Computed values

formula & space group & case & theory & result \\
\hline
Al$_{2}$SiTe & I$\bar{4}$2d, No. 122 & neutral Te vacancy defect, Te-rich & r2SCAN & formation enthalpy 3.96 eV \\
Ca$_{7}$V$_{3}$N$_{9}$ & P$\bar{1}$, No. 2 & - & r2SCAN & calculated VBM–CBM gap 0.68 eV \\
TiNbC2 & P4/mmm & - & r2SCAN & ρ 6.37 g/cc; cohesion energy 7.41 eV/atom; DOS at E$_{F}$ 0.306 per eV per atom \\
Sc$_{5}$Ge$_{2}$Se$_{2}$ & Cmce, No. 64 & - & r2SCAN+rVV10, for its lowest face & surface formation energy per unit area 0.74 J m⁻²; Φ 3.56 eV \\